DFT-PBEsol predicts that Co4SnGe (P-6m2) has an E_form of 0.0 eV atom⁻¹. DFT-PBE gives CrMn3Ge4 (R3) an E_form of -0.1 eV atom⁻¹.